Computed values

* Cu3O4 in I41/amd: DFT-r2SCAN near-Fermi-level density of states (DOS, window half-width ≈ 0.4 eV) 0.653 states/eV per atom